First-principles data

CuAu-ordered Ga$_{0.5}$Al$_{0.5}$N in P$\bar{4}$m2, temperature: 300, carriers: electrons, doping: 19 / r²SCAN / μ$_e$ (AMSET, 300 K, second-best axis): 1177 cm2/V·s / POP share of the total electron scattering rate at room temperature (pure crystal): 79 % / intrinsic electron–polar-phonon scattering rate at room temperature: 4.7 per ps / electron mobility at n = 10¹⁹ cm⁻³ and 300 K (AMSET): 220 cm2/V·s / electrical conductivity at an electron concentration of 10¹⁹ cm⁻³ and 300 K (AMSET): 353 S/cm / n-type PF_max at room temperature (AMSET, best axis): 7.4 μW/(cm K²)
tetragonal BaCdPF in P4/nmm, temperature: 300, carriers: electrons, doping: 19 / r²SCAN / μ$_e$ (AMSET, 300 K, second-best axis): 92 cm2/V·s / POP share of the total electron scattering rate at room temperature (pure crystal): 98 % / intrinsic electron–polar-phonon scattering rate at room temperature: 87.1 per ps / electron mobility at n = 10¹⁹ cm⁻³ and 300 K (AMSET): 99 cm2/V·s / electrical conductivity at an electron concentration of 10¹⁹ cm⁻³ and 300 K (AMSET): 158 S/cm / n-type PF_max at room temperature (AMSET, best axis): 7.6 μW/(cm K²)